Calculated properties

crystal  space group  case  theory  remark  result
dissociation of adsorbed Zn(C<sub>2</sub>H<sub>5</sub>)<sub>2</sub>Cl into adsorbed Zn(C<sub>2</sub>H<sub>5</sub>)<sub>2</sub> and Cl on W(110)  -  -  r²SCAN+rVV10//rev-vdW-DF2  this method puts whole depositions too far uphill; a bond is so stretched that an adsorbate may be little more than its pieces  surface reaction energy ΔE, each adsorbate in its own cell -1.95 eV
first intermediate in the aqueous acid hydrolysis of the Si-N bond of Si(NH<sub>2</sub>)<sub>3</sub>-NH<sub>2</sub> (a cluster model of silicon nitride) with H<sub>3</sub>O⁺  -  6 further explicit waters, etchant at 1 mol/L, associative path; at this point: adduct  B3LYP-D4/C-PCM  -  d(Si–N) for the bond to the leaving group 1.957 angstrom; new Si–O bond length 1.898 angstrom; angle θ between the newly formed bond and the bond to the leaving group (LG) 179 °
gaseous AlMe2(dmp)  -  name: (3-dimethylaminopropyl)dimethylaluminium  binary-encounter-Bethe (BEB) theory on G0W0 levels//ωB97X-D3(BJ)  not checked against measurements  Maxwellian electron-impact ionization rate coefficient at T<sub>e</sub> = 2 eV 7.9e-16 m³/s; Maxwellian electron-impact ionization rate coefficient at T<sub>e</sub> = 3 eV 6.1e-15 m³/s; Maxwellian electron-impact ionization rate coefficient at T<sub>e</sub> = 5 eV 3.8e-14 m³/s; Maxwellian electron-impact ionization rate coefficient at T<sub>e</sub> = 10 eV 1.9e-13 m³/s
monoclinic ZrO<sub>2</sub>  -  Mg-C pair (Mg<sub>Zr</sub>–C<sub>O</sub>), most favourable atomic arrangement for each defect charge  DFT (r2SCAN)  not checked against measurements  min eig(P<sub>ij</sub>), elastic dipole tensor, q = +4, E<sub>F</sub> − E<sub>VBM</sub> = 0 (positive for expansion) 4.6 eV; middle of the three eigenvalues of the elastic dipole P, charge state q = +4, Fermi level pinned at the VBM, P > 0 for expansion 13.5 eV; largest principal elastic dipole component, q = +4, Fermi level referenced to and set at the VBM (positive sign for lattice dilation) 23.3 eV
interfacial In at coincident Mo(110)/TiN(001)  -  solute replacing Mo, d = 3.2 Å from the interface plane, solute density 1/0.84 nm⁻², coincidence cell 12:10, twist 26.2°, ε(TiN) = -1.9%, -4.1%  DFT (r2SCAN)  not checked against measurements; an idealized interface, with no sites tried inside the TiN  segregation energy ΔE<sub>seg</sub> from a bulk Mo substitutional site (negative if bound) -0.52 eV
[Ce(C<sub>2</sub>O<sub>4</sub>)<sub>2</sub>(OH)(H<sub>2</sub>O)<sub>2</sub>]²⁻ anion in water  -  distorted capped trigonal prismatic, doublet, ligand bound by 4 carboxyl O; ligand, in any protonation state: oxalate  ωB97M-V/SMD//B3LYP-D4 with no outer waters  -  highest occupied molecular orbital (HOMO) energy -8.107 eV; LUMO energy (may be a diffuse state) 0.628 eV; solvation free energy (continuum model) -865.7 kJ/mol; dipole moment about the center of mass 22.89 D
borosilicate glass (Si<sub>30</sub>B<sub>8</sub>O<sub>72</sub> model, Si:B = 15:4)  -  one CO2 molecule, at one cell's bottleneck, in a ring of 6 Si, 2 B and 8 O atoms, centred 1.98 Å from the nearest atom of the undisturbed glass, closest contact C to O 2.32 Å  r²SCAN+rVV10  not checked against measurements; the glass is a bond-switching model  permeation energy barrier ΔE<sub>perm</sub> (top of the easiest pathway through the glass, with the free gas as zero) 0.71 eV; overall diffusion barrier along the optimal minimum-energy path (MEP) through the glass, referenced to the lowest-energy site 1.27 eV; ZPVE contribution to the permeation energy barrier 0.04 eV
ScAl7N8  Cm  Ca on Sc's site, an ordered alloy  hybrid DFT (HSE06)  a lower state may be missing; a further charge may be stable; not checked against measurements  highest thermodynamically stable charge state 2 e; lowest stable charge state q -1 e
single F-for-O substitution in an amorphous oxide with cation composition In:Ga:Zn = 1:1:2  -  O site with Ga–O = 1.82 Å and Zn–O = 1.96, 1.97 Å before defect formation  DD-PBE0  a learned potential made the glass; not checked against measurements; one site in one model  Fermi level, counted upwards from the conduction band minimum, at which the ion takes two electrons and parts into a neutral O vacancy and a distant ion (charge +1) 0.06 eV
alpha-Al<sub>2</sub>O<sub>3</sub>  -  substitutional Tc impurity at the Al site (Tc<sub>Al</sub>), total magnetization (μB): 1 for q = -1, 0 for q = -2  DFT (r2SCAN)  a lower electronic state was found; such energies were too low in their lab check  Franck-Condon photoionization energy for electron release from charge -2 2.35 eV; E<sub>em</sub>^vert (h⁺ capture, initial q = -2) 4.80 eV
nitrogen substituting for oxygen near the interface of amorphous HfO<sub>2</sub> on amorphous InGaZn<sub>4</sub>O<sub>7</sub>  -  d = 4.0 Å from interface 2 into a-InGaZn<sub>4</sub>O<sub>7</sub>, first shell 1 Ga / 2 Zn  TASK  one site in one model; includes a wider rearrangement of the stack; not converged with the cell's size; the same calculation in HSE06 missed its lab check  effective correlation energy U_eff at charge state +3 0.49 eV
initially bare Ir(100), after adsorbing 0.9 O per nm²  -  reaction H2O(g) → O(surface) + H2(g), 1.18 nm² cell  r²SCAN+rVV10  this method missed its lab check  mean ΔE<sub>rxn</sub> from zero up to this coverage 0.35 eV
Al substituting for Si at the coincidence interface of tetragonal MoSi2(110) with O-terminated α-quartz SiO2(0001)  -  one solute atom per 1.59 nm², matched at 9:7 surface cells, rotated by 19°, SiO2 strained by 4.4% and 4%  RPBE  not checked against measurements; an idealized interface, with no sites tried inside the SiO2; the partner has distorted  minimum segregation energy over all sites, relative to a substitutional site in bulk MoSi<sub>2</sub> (negative if bound) -0.83 eV
ordered Ga<sub>0.25</sub>Al<sub>0.75</sub>P  P-43m  interstitial Mn atom (Mn<sub>i</sub>), ordered alloy, elemental reference states for all atomic chemical potentials  r²SCAN with HSE06 band edges  a lower state may be missing; not checked against measurements  defect formation energy with E<sub>F</sub> halfway between the VBM and CBM 1.31 eV; most stable charge state with the Fermi level at midgap 2 e
Al<sub>3</sub>Zr  I4/mmm  freestanding 1.94-nm-thick (001)-oriented thin film, D0₂₃-type film of 13 atomic planes, Al termination on both sides, surface cut 2.14 Å above the first Al/Zr plane beneath, T = 300 K, I ∥ [010]  RPBE on rescaled r²SCAN geometries  not checked against measurements  width-normalised ballistic conductance for a chemical potential shift of -0.2 eV 9.94 G₀/nm; width-normalised ballistic conductance for a chemical potential shift of -0.1 eV 11.6 G₀/nm; width-normalised ballistic conductance for a chemical potential shift of +0.1 eV 13.5 G₀/nm; width-normalised ballistic conductance for a chemical potential shift of +0.2 eV 13.6 G₀/nm
wurtzite ZnO  -  Sn-Mg pair (Sn<sub>Zn</sub>–Mg<sub>Zn</sub>), charge +1, spin 1/2, about Cs symmetry, nucleus: O with 1 Sn at 2.03 Å and 3 Zn at 2.04 Å, 2.03 Å from the atom with the most spin  PBEsol on HSE06 geometries  probably depends on the cell's size  isotropic hyperfine parameter a for ¹⁷O -91.6 MHz; anisotropic part b of the ¹⁷O hyperfine interaction (A∥ = a<sub>iso</sub> + 2b) -6.44 MHz; ¹⁷O NQCC -2.89 MHz; local spin population from Voronoi analysis 0.057 electrons
β-Ga<sub>2</sub>O<sub>3</sub>  -  Zn-Zn pair (Zn<sub>Ga</sub>–Zn<sub>Ga</sub>), charge -1, spin 1/2, on the Ga site with 4 O at a mean 1.84 Å and the Ga site with 4 O at a mean 1.84 Å, about Cs symmetry, nucleus: Ga with 6 O at 1.89 to 2.11 Å, 3.54 Å from the atom with the most spin  r²SCAN on HSE06 geometries  -  ⁶⁹Ga nuclear quadrupole coupling eQV_zz/h -17.7 MHz; local spin population from Voronoi analysis -0.001 electrons
H(ads) on the Al-terminated (100) face of NiAl  -  1.5 hydrogen atoms per square nanometre, energetically most favourable site  r²SCAN+rVV10 on rescaled rev-vdW-DF2 geometries  the same calculation in rev-vdW-DF2 missed its lab check on pure metals; the clean slab may be magnetic  hydrogen adsorption energy E<sub>ads</sub> referenced to gas-phase 1/2 H<sub>2</sub> (negative values are exothermic) -0.57 eV
wurtzite AlN  P63mc  Hf on Al's site next to Zr on Al's site, charge 0, spin 1, about Cs symmetry, nucleus: Al with 4 N at 1.87 to 1.92 Å, 4.67 Å from the atom with the most spin  hybrid DFT (HSE06)  the ground state is unsure; the isotropic part lacks core polarization  ²⁷Al principal hyperfine constant A<sub>ii</sub> (smallest in magnitude) 8.34 MHz; ²⁷Al principal hyperfine constant A<sub>ii</sub> (middle in magnitude) 8.36 MHz; aluminum-27 A-tensor principal value with the largest magnitude 9.77 MHz
Co_2 supported on Si(100)(2×1)-Cl, two Cl per dimer (one on each dimer atom)  -  most stable isomer identified, with any surface reaction  r²SCAN+rVV10  an atom lies within the surface; the lowest form lies wholly beneath the top layer; it reacts with the surface, and a lower structure may well be missing  min. d(Co–Co), intracluster 2.44 angstrom; shortest interatomic distance to Si in the surface 2.18 angstrom; cluster charge by Bader (QTAIM) partitioning -0.97 e; net spin magnetisation of the cluster by Hirshfeld partitioning 1.4 μ_B; cluster adhesion energy referenced to the unrelaxed gas-phase cluster in its supported shape (positive means bound) 5.74 eV
GaP:Sc (F-43m, N_Sc = 7.7×10²⁰ cm⁻³, 3.12% of Ga sites)  -  neutral dopants on a regular lattice, r2SCAN cell of the dopant-free crystal, SOC off  TASK on r²SCAN geometries  not checked against measurements  number of itinerant carriers in the host bands per dopant 0.00
perovskite SrZrO<sub>3</sub> supercell of 8 formula units with 1 Zr replaced by Sc and another 1 by Ta  -  lowest-energy arrangement found, stress-free relaxation, SG P-1, pseudocubic axes chosen so a ≤ b ≤ c, single domain at 0 K with strain fixed  DFT-PBEsol  not checked against measurements  ε<sub>r</sub> along c between E = −1 and +1 MV/cm 38.9; c-axis induced polarization at E = 1 MV/cm 3.36 μC/cm2; dielectric energy density at an applied field of 1 MV/cm in the c direction 1.64 J/cm³
Si<sub>0.5</sub>Ge<sub>0.5</sub>(100)(2×1) with two H per dimer (one on each atom)  -  etch step (*Ge)GeH3 + *Ge-H → *Ge + *Ge + GeH4(g) (GeH4 leaving, with a neighbour's H; once the site has reacted with 2 H2), A<sub>cell</sub> = 1.22 nm²  rev-vdW-DF2//r²SCAN+rVV10  r2SCAN+rVV10 missed its lab check on barriers; may include the relief of strain in an etched pit; one random arrangement of the alloy  reverse barrier height measured from the adsorbed product state 0.70 eV
GaSb  F-43m  Cd_Ga at the Ga core of the 30° Shockley partial dislocation, Burgers vector 1/6⟨112⟩, line along ⟨110⟩, glide plane (111), core structure: glide set, with its core atoms paired along the line, one defect per 17.3 Å of line  dielectric-dependent r²SCAN hybrid on r²SCAN geometries  the same calculation in r2SCAN missed its lab check in Si; includes the potential of a charged line, which depends on the cell; an electronic state is unsure  E<sub>b</sub> to the dislocation (q = -1, E<sub>b</sub> > 0 attractive) 0.18 eV